Computed values

According to r2SCAN, ordered AgZnInSe$_{1.5}$S$_{1.5}$ [P1] (remark: doubtful) has a hole conductivity effective mass (directional harmonic mean) of 0.989 m0.
According to r2SCAN, AlGaS$_2$SeTeZn [P1] (remark: doubtful) has a hole conductivity effective mass (directional harmonic mean) of 0.803 m0.
At the r2SCAN level, rock salt cesium fluoride (uniaxially strained by +1.6% along [001]) shows a hole conductivity effective mass (directional harmonic mean) of 1.953 m0, a ΔE vs. the undeformed cell of 0.714 meV atom⁻¹ and a uniaxial stress (tension positive) of 0.678 GPa.
At the r2SCAN level, Be$_4$OSe$_3$ [P$\bar{4}$3m] shows a hole conductivity effective mass (directional harmonic mean) of 0.473 m0, a highest Γ-point phonon frequency of the simulation cell of 655.5 cm⁻¹ and a BeSe–BeO mixing energy (F$\bar{4}$3m endmembers as reference) of 280.1 meV atom⁻¹.